Compound, System, Method, Remark, ⁶⁷Zn NQCC (C_Q) [MHz], Quadrupolar asymmetry
low-density a-InGaZnO4 model with ρ = 4.75 g·cm⁻³, "Zn atom (bonded to 4 O; 3.30 Å from the defect) at an O vacancy holding one H (charge -1; as H on metal; the missing O was bonded to 2 In and 1 Ga; nearest metals Ga at 1.9 Å, In at 2.0 Å, In at 2.2 Å, Zn at 3.3 Å and Zn at 3.4 Å)", r²SCAN, "such values missed their lab check; a learned potential made the glass; the structure isn't a minimum in HSE06; metals trap two of the electrons, and in HSE06 such forms are almost never as stable as charge +1", 40.1, 0.82